DFT results

With PBE0-D3(BJ)/SMD//B3LYP-D4, we obtain for hydrolysis of the Al–O bond in the Al2O3 cluster model AlF2(H2O)-OAl(OH)2(H2O) by H2O in aqueous solution (hydrolytic cleavage in neat water with 3 additional explicit waters) (remark: this method missed its lab check; the metal has fewer neighbors than in many solids, so may react far more easily than its film; the metal may hold too few waters; ωB97M-V's barriers on metals are below measured ones; forms with a further bridge, which can be much lower, were left out) a Gibbs energy barrier at 25 °C (largest rise from the reactants or any minimum reached first) of 47.3 kJ/mol and a log10 of the Eyring rate per bond in s⁻¹ (25 °C, in pure water) of 4.5. With HSE06-D3(BJ)//r2SCAN+rVV10, we obtain for tris(acetylacetonato)ruthenium adsorbed on amorphous TiO2 with 4.1 OH per nm² (1.46 nm² cell) (remark: not checked against measurements; a lower, reacted state exists; one patch of a glass that a learned potential made) a molecular adsorption energy (negative if bound) of -1.70 eV.